At the r2SCAN+rVV10 level, the reaction O-SiCl3* + NH3 → O-SiCl2(NH2)* + HCl (co-reactant's ligand exchange; following O-H* + SiCl4 → O-SiCl3* + HCl; the grafted Si is bonded to one O of the surface) on α-cristobalite SiO2(101) with 4.9 single Si-OH groups per nm² (cell cross-section 1.63 nm² parallel to the surface) (remark: this method missed its lab check on barriers) shows a barrier height referenced to the adsorbed state of 0.58 eV, an apparent activation energy (TS relative to the separated reactants) of -0.16 eV, a reverse barrier (from the adsorbed state) of 0.58 eV and an energetic span of the reaction path, desorption included (largest rise from any state to a later one) of 0.78 eV. At the HSE06 on r2SCAN geometries level, an O atom (bonded to 2 In and 2 Zn; 3.83 Å from the defect) at interstitial H (charge -1; as H on metal; nearest metals Zn at 1.7 Å, In at 1.8 Å, In at 3.1 Å, Zn at 3.1 Å and In at 3.3 Å) in amorphous In-Zn oxide (In:Zn = 1:1) (remark: such values missed their lab check; a learned potential made the glass; usually not the lowest form at this charge; includes a lasting rearrangement of the glass) shows an oxygen-17 quadrupolar coupling C_Q of 2.73 MHz. According to r2SCAN + T-matrix and Boltzmann transport, substitutional Cr (CrGe) in diamond-cubic Ge (charge state -1, 3 unpaired electrons, free-carrier scattering neglected, defect concentration 1 × 10²⁰ cm⁻³) (remark: this method missed its lab check on dopants that give free carriers; leaves out scattering by the defect's spin or reorientation) has a lattice thermal conductivity at 300 K with defect scattering from the mass difference only of 58.8 W/m·K and a lattice thermal conductivity at 300 K with defect scattering from force-constant changes only of 22.5 W/m·K. According to r²SCAN, an In atom (bonded to 6 O; 3.10 Å from the defect) at interstitial H (charge +1; as a hydroxyl; nearest metals In at 2.5 Å, In at 2.6 Å, In at 2.8 Å, Ga at 3.1 Å and In at 3.1 Å) in amorphous In-Ga-Zn-O (In:Ga:Zn = 4:1:1) (remark: not checked against measurements; a learned potential made the glass; without the cell's charged background, about 0.2 eV higher per unit of positive charge; with the core hole its sign may differ) has an initial-state In 1s core-level binding energy shift relative to the In average in the defect-free film of 0.19 eV and an In 1s binding energy shift without final-state effects, relative to the same atom in the absence of the defect of 0.05 eV.